Calculated properties

r²SCAN run on CoCuOS (P21/m) finished: volume = 15 Å³ per atom